First-principles data

Task: estimate the HSE06-D3//r2SCAN+rVV10 result for adsorbed Mo(CO)6 on alpha-cristobalite SiO2(101), 4.9 single SiOH/nm² (coverage 0.61 per nm², intact) (remark: the same calculation in r2SCAN+rVV10 missed its lab check).
Answer: adsorption energy (negative if bound) -0.61 eV

Q: What does harmonic transition-state theory on optB88-vdW//rev-vdW-DF2 give for the reaction CH2C(C)OH* → CHC(C)OH* + H* on Ir(211) (remark: the same calculation in rev-vdW-DF2 missed its lab check on barriers)?
A: The log10 of the forward rate constant in s⁻¹ (200 °C) is 12.9, the log10 of the forward rate constant in s⁻¹ (300 °C) is 13.0, the log10 of the forward rate constant in s⁻¹ (400 °C) is 13.0 and the log10 of the backward rate constant in s⁻¹ (300 °C, per site at unit coverages) is 4.9.

Q: What does optB88-vdW//r2SCAN+rVV10 give for a full inhibitor layer of benzenethiol (bound by PhSH → C6H5* + S* + ½ H2) on bare Mo(110) surface (1.54 nm² cell, 2.0 molecules per nm²) (remark: r2SCAN+rVV10 missed its lab check on layers' densities and losses; the first product reacted further; this form may be reached only by further steps)?
A: The mean reaction energy per molecule is -4.80 eV and the reaction energy of putting back the most weakly held molecule is -4.24 eV.

Q: What does r2SCAN+rVV10//rev-vdW-DF2 give for OCHNCHC(O)O* dissociation into CHNCHO* and CO$_2$* on Cu(111) (remark: not checked against measurements)?
A: The reaction energy (each species adsorbed separately) is 0.79 eV.

Q: What does ωB97M-V//PBE0-D3(BJ) give for the gas-phase reaction MoCl5(thf) → MoCl5 + THF (thf: tetrahydrofuran) (remark: this method missed its lab check)?
A: The bond dissociation enthalpy at 298 K is 82.2 kJ/mol, the Gibbs energy of reaction at 298 K and 1 bar is 31 kJ/mol, the Gibbs energy of reaction at 500 K and 1 bar is -4 kJ/mol and the Gibbs energy of reaction at 700 K and 1 bar is -39 kJ/mol.

Task: estimate the RPBE on rescaled PBEsol geometries result for a Co(11$\bar{2}$6) slab (P6$_3$/mmc) (unreconstructed, vicinal to (0001)) (remark: not checked against measurements).
Answer: surface energy 2.28 J/m2
Experimentally, Co (phase not stated) has a mean surface energy of 2.282 J/m² (high temperature, printed temperature unit doubtful).

Q: What does ωB97M-V//ωB97X-D3(BJ) give for electron-impact cracking of RuO(OH)$_2$ gas to RuO(OH)⁺ + OH + 2e⁻ (remark: not checked against measurements; a ground state's spin is unsure)?
A: The thermochemical threshold energy at 0 K is 11.65 eV.

Task: estimate the ωB97M-V//ωB97X-D3(BJ) result for gaseous CoH(CO) (name: carbonylhydridocobalt) (remark: spin-contaminated).
Answer: Co 3d share of the extra electron's orbital in the relaxed anion 64 %, Co 4s share of the extra electron's orbital in the relaxed anion 33 % and root-mean-square radius of the extra electron's orbital in the relaxed anion 1.4 Å